[rev-vdW-DF2] cyclo-CCCHCHCHCH_ads at the Ir(100) surface: Bader charge on the adsorbate (net) = -0.35 e, ΔΦ upon adsorption (1 adsorbate per 1.19 nm²) = -0.75 eV, largest harmonic frequency of the adsorbed species = 3099 1/cm